Simulation summary

Ba$_2$SrWO$_6$ (space group C2/m, #12) by GW (G0W0@r²SCAN) => calculated smallest direct gap 4.701 eV